Computed values

With r2SCAN+rVV10, we obtain for polar orthorhombic (Pca21) ZrO2 with Al on 6.25% of the cation sites, compensating vacancies on 1.56% of the O sites and uncompensated vacancies on 3.12% of the O sites (stress-free, one quasi-random Zr30Al2O61 cell, single domain, axis 1 the long one and 3 along the polarization as counted from fluorite) (remark: not checked against measurements) an e33 of -1.17 C/m2, an e31 of -0.59 C/m2, an e32 of -1.24 C/m2, an e15 of -0.06 C/m2 and an e24 of 1.05 C/m2.
Calculations on polar orthorhombic (Pca21) HfO2 with In on 12.5% of the cation sites and Ta on 12.5% of the cation sites (stress-free, one quasi-random Hf24In4Ta4O64 cell, single domain, axis 1 the long one and 3 along the polarization as counted from fluorite) with LDA (remark: not checked against measurements) yield an e33 of -1.58 C/m2, an e31 of -1.77 C/m2, an e32 of -1.37 C/m2, an e15 of -0.23 C/m2 and an e24 of 0.68 C/m2.
Calculations on polar Pca2₁ HfO2 containing Ca on 3.12% of cation sites together with compensating O-site vacancies on 1.56% of O sites ((001) film at +3% biaxial strain, one quasi-random Hf31CaO63 cell, single domain, axis 1 the long one and 3 along the polarization as counted from fluorite) with PBEsol (remark: not checked against measurements) yield an e33 of -2.52 C/m2, an e31 of -4.25 C/m2, an e32 of -2.41 C/m2, an e15 of -0.83 C/m2 and an e24 of 0.25 C/m2.
With r2SCAN+rVV10, we obtain for Sr/Ge co-substituted wurtzite GaN with cation-site fractions of 8.33% Sr and 8.33% Ge (stress-free, one quasi-random Ga40Sr4Ge4N48 cell, single domain) (remark: not checked against measurements) an e33 of 0.80 C/m2, an e31 of -0.32 C/m2, an e15 of -0.35 C/m2 and an effective thin-film piezoelectric coefficient e31,f of -0.56 C/m2.
Calculations on wurtzite Al0.75Sc0.25N with Be on 18.8% of the cation sites and compensating vacancies on 6.25% of the N sites (stress-free, one quasi-random Al27Sc12Be9N45 cell, single domain) with LDA (remark: not checked against measurements) yield an e33 of 2.81 C/m2, an e31 of -0.66 C/m2, an e15 of -0.11 C/m2 and an effective thin-film piezoelectric coefficient e31,f of -2.81 C/m2.
Calculations on orthorhombic Pca21 HfO2 in which Y atoms clustered next to one another take 12.5% of the metal sites and 3.12% of the O atoms are removed to balance the charge (stress-free, Hf28Y4O62 cell, single domain, axis 1 the long one and 3 along the polarization as counted from fluorite) with HSE06 (remark: not checked against measurements; functionals disagree widely) yield an e33 of 0.31 C/m2.
Calculations on Hf0.5Zr0.5O2, polar orthorhombic Pca21 structure, O sublattice 1.56% vacant with no charge compensation ((111) film at -2% biaxial strain, one quasi-random Hf16Zr16O63 cell, single domain, axis 1 the long one and 3 along the polarization as counted from fluorite) with r2SCAN (remark: not checked against measurements) yield an e33 of -1.92 C/m2, an e31 of -1.38 C/m2, an e32 of -1.71 C/m2, an e15 of -0.19 C/m2 and an e24 of 0.73 C/m2.
Calculations on polar orthorhombic (Pca21) ZrO2 with Ti on 6.25% of the cation sites ((001) film at +2% biaxial strain, one quasi-random Zr30Ti2O64 cell, single domain, axis 1 the long one and 3 along the polarization as counted from fluorite) with r2SCAN (remark: not checked against measurements) yield an e33 of -2.24 C/m2, an e31 of -3.99 C/m2, an e32 of -2.45 C/m2, an e15 of -0.77 C/m2 and an e24 of 0.60 C/m2.
With r2SCAN+rVV10, we obtain for polar Pca2₁ HfO2 containing Er on 18.8% of cation sites together with compensating O-site vacancies on 4.69% of O sites (stress-free, one quasi-random Hf26Er6O61 cell, single domain, axis 1 the long one and 3 along the polarization as counted from fluorite) (remark: not checked against measurements; the polar phase is strongly distorted; functionals disagree widely) an e33 of -0.02 C/m2.
Calculations on wurtzite AlN with Sb on 8.33% of the cation sites (stress-free, one quasi-random Al44Sb4N48 cell, single domain) with HSE06 (remark: not checked against measurements) yield an e33 of 0.84 C/m2, an e31 of -0.54 C/m2, an e15 of -0.08 C/m2 and an effective thin-film piezoelectric coefficient e31,f of -0.78 C/m2.
With LDA, we obtain for the wurtzite polymorph of Ga0.75Sc0.25N with 2.08 vacancies per 100 cation sites charge-balanced by 2.08 vacancies per 100 N sites (stress-free, one quasi-random Ga35Sc12N47 cell, single domain) (remark: not checked against measurements) an e33 of 1.45 C/m2, an e31 of -0.41 C/m2, an e15 of -0.28 C/m2 and an effective thin-film piezoelectric coefficient e31,f of -1.03 C/m2.
With PBEsol, we obtain for Y-doped wurtzite Al0.83Sc0.17N with Y on 8.33% of cation sites (stress-free, one quasi-random Al36Sc8Y4N48 cell, single domain) (remark: not checked against measurements) an e33 of 2.29 C/m2, an e31 of -0.75 C/m2, an e15 of -0.32 C/m2 and an effective thin-film piezoelectric coefficient e31,f of -2.02 C/m2.
Calculations on polar Pca2₁ Hf0.5Zr0.5O2 containing Gd on 6.25% of cation sites together with compensating O-site vacancies on 1.56% of O sites ((111) film at 0% biaxial strain, one quasi-random Hf15Zr15Gd2O63 cell, single domain, axis 1 the long one and 3 along the polarization as counted from fluorite) with r2SCAN (remark: not checked against measurements) yield an e33 of -1.27 C/m2, an e31 of -1.58 C/m2, an e32 of -1.58 C/m2, an e15 of -0.25 C/m2 and an e24 of 0.65 C/m2.
Calculations on wurtzite GaN with Sc on 50% of the cation sites ((0001) film at +2% biaxial strain, one quasi-random Ga24Sc24N48 cell, single domain) with r2SCAN+rVV10 (remark: not checked against measurements) yield an e33 of 3.75 C/m2, an e31 of -0.64 C/m2, an e15 of -0.10 C/m2 and an effective thin-film piezoelectric coefficient e31,f of -4.41 C/m2.
Calculations on hexagonal wurtzite ZnO with 4.17% anion-site Se doping (stress-free, Zn48O46Se2 cell, single domain) with PBEsol (remark: not checked against measurements) yield an e33 of 1.23 C/m2, an e31 of -0.59 C/m2, an e15 of -0.47 C/m2 and an effective thin-film piezoelectric coefficient e31,f of -1.20 C/m2.
Calculations on wurtzite AlN with Mg on 8.33% of the cation sites and Si on 8.33% of the cation sites ((0001) film at +2% biaxial strain, one quasi-random Al40Mg4Si4N48 cell, single domain) with PBEsol (remark: not checked against measurements) yield an e33 of 2.01 C/m2, an e31 of -0.52 C/m2, an e15 of -0.21 C/m2 and an effective thin-film piezoelectric coefficient e31,f of -1.27 C/m2.